Calculated properties

We ran r²SCAN on Ta2AgAl3 [P63/mmc] and found that its Ta 5d projected DOS at the Fermi level (states/eV per Ta atom) is 0.40, its Ag 4d projected DOS at the Fermi level (states/eV per Ag atom) is 0.032 and its Al 3p projected DOS at the Fermi level (states/eV per Al atom) is 0.065.
We ran r²SCAN on Ra2YbBiO6 [Fm-3m] and found that its me* (DOS) is 5.1 m_e, its conduction-band effective DOS at 300 K is 2.9e+20 cm^-3, its gap to the next-higher conduction band in the same spin channel is 1.27 eV, its effective hole mass is 3.6 m_e, its density of states effective mass of holes is 5.0 m_e and its Nv at 300 K is 2.8e+20 cm^-3.
When Ba2NbWN5 [Cmc21] is calculated with r²SCAN, the heat of formation is -1.0 eV/atom.
We ran r²SCAN on LaIr2Si [I41/amd, no. 141] and found that its absorptive part of the interband relative permittivity at 3 eV is 15 and its absorptive part of the interband relative permittivity at 5 eV is 8.3.
We ran r²SCAN+U on KNiTc2O8 [C2/m] and found that its on-site magnetic moment m_Ni is 1.61 μ_B and its on-site magnetic moment m_Tc is -0.18 μ_B.
When Ba2CaLaSe4 [P2/m, no. 10] is calculated with r²SCAN+rVV10, the heat of formation is -2.3 eV/atom.
When technetium(II) bromide [C2/m, no. 12] is calculated with r²SCAN+rVV10 shifted to the HSE06 gap, the n(589 nm) nearly ⊥ bc is 2.31, the 589 nm refractive index for polarization 9° off the c-axis is 2.58 and the n (E ∥ b, λ = 589 nm) is 2.64.
We ran r²SCAN on FrClF4 [Immm, no. 71] and found that its mh* along a is 6.8 m_e, its m*h,b is 11 m_e and its c-axis hole effective mass is 16 m_e.
When strontium hafnium sulfide [Pmc21, no. 26] is calculated with r²SCAN, the V/N is 24 A^3/atom.
We ran r²SCAN on Sr2Ni5Sn4 [C2/m] and found that its Drude plasma energy ħΩ_p is 3.33 eV, its rms electron group velocity at EF is 4.40 ×10⁵ m/s, its bulk resistivity × electron mean free path is 20.4 ×10⁻¹⁶ Ω m², its minimum unscreened plasma frequency is 2.34 eV, its largest principal value of ωp is 4.44 eV and its resistivity–mean free path product along the best axis is 11.9 ×10⁻¹⁶ Ω m².
When K2CeAu2Se4 [C2/m, no. 12] is calculated with r²SCAN+rVV10, the magnetic moment is 0.0 μB/atom.
When Li12UN6 [R-3, no. 148] is calculated with r²SCAN, the effective hole mass parallel to the ab plane is 2.9 m_e and the c-axis hole effective mass is 1.3 m_e.
We ran r²SCAN+rVV10 on MgIn6Bi2 [C2/c, no. 15] and found that its 6p orbital population per Bi atom (occupied states) is 3.4 and its Bi 6p-band center vs. EF (occupied states) is -2.68 eV.
We ran r²SCAN+rVV10 shifted to the HSE06 gap on Fr2LiBr3 [Cmcm, no. 63] and found that its photon energy hν at the 1 per micron onset of direct absorption is 5.33 eV, its calculated excess of the optical onset over the energy gap is 0.08 eV, its photon energy hν at the 10 per micron onset of direct absorption is 6.43 eV, its coefficient of direct absorption for 589 nm light is 0.00 per μm and its η_max of an ideal 0.5 μm thick solar cell (direct transitions only) is 0.0 %.
We ran r²SCAN+rVV10 on Gd2Ag2TeSe3 [Cm] and found that its calculated lowest direct bandgap is 1.10 eV and its calculated band gap with SOC is 1.07 eV.
When Tl3Au2Br7 [I4/mmm, no. 139] is calculated with r²SCAN+rVV10, the absorptive part of the interband relative permittivity at 3 eV is 1.7 and the absorptive part of the interband relative permittivity at 5 eV is 7.2.
We ran r²SCAN+rVV10 shifted to the HSE06 gap on ZnAl2Te3Se [P1, no. 1] and found that its calculated excess of the optical onset over the energy gap is 0.21 eV, its photon energy hν at the 10 per micron onset of direct absorption is 3.34 eV, its coefficient of direct absorption for 589 nm light is 0.00 per μm and its η_max of an ideal 0.5 μm thick solar cell (direct transitions only) is 8.6 %.
We ran r²SCAN on La2Ir2Sn [C2/c, no. 15] and found that its wavelength of the reflectance dip is 490 nm and its R at the reflectance dip is 47 %.
When NiPdPtAl [Pmmm, no. 47] is calculated with r²SCAN, the CIELAB lightness L* is 84, the redness (a*) is -1, the CIELAB b* is 4 and the CIELAB chroma C* is 4.
We ran r²SCAN on CaPdZn3 [Cmcm, no. 63] and found that its spectral width of the indefinite-permittivity range is 0.00 eV and its average interband contribution to Im(ε) in the 800–2500 nm range is 58.
We ran r²SCAN+rVV10 on Sc5BiSb4 [Immm, no. 71] and found that its 5s orbital population per Sb atom (occupied states) is 1.6, its Sb 5s-band center vs. EF (occupied states) is -9.39 eV, its 5p orbital population per Sb atom (occupied states) is 4.0 and its Sb 5p-band center vs. EF (occupied states) is -2.56 eV.
We ran r²SCAN on Mg8Rh2Ag [C2/m, no. 12] and found that its mean atoms-in-molecules (AIM) charge on Mg is 1.42 e, its mean atoms-in-molecules (AIM) charge on Rh is -4.22 e and its mean atoms-in-molecules (AIM) charge on Ag is -2.92 e.
When MgIn12Sn3 [P4/mmm] is calculated with r²SCAN, the Drude plasma energy ħΩ_p is 7.37 eV, the rms electron group velocity at EF is 11.2 ×10⁵ m/s, the bulk resistivity × electron mean free path is 10.8 ×10⁻¹⁶ Ω m², the minimum unscreened plasma frequency is 6.55 eV, the largest principal value of ωp is 7.75 eV and the resistivity–mean free path product along the best axis is 9.82 ×10⁻¹⁶ Ω m².
We ran r²SCAN on Zr5Zn4Si4 [I4/m, no. 87] and found that its elastic constant C11 is 209 GPa, its elastic constant C12 is 103 GPa, its elastic constant C13 is 79.0 GPa, its elastic constant C33 is 214 GPa, its elastic constant C44 is 89.4 GPa and its elastic constant C66 is 79.3 GPa.